First-principles data

formula & symmetry & theory & magnetization M [μB per atom] \\
\hline
CaIrN & P213 & PBE & 0.00 \\